First-principles data

At the DFT-PBE level, a CoNi2Si6(100) slab (I4/mmm) (film thickness 7.6 Å) shows a work function φ of 4.77 eV.
At the DFT-PBEsol level, a Nb3Te4(0001) slab (P6_3/m) (film thickness 7.2 Å) shows a work function φ of 4.41 eV.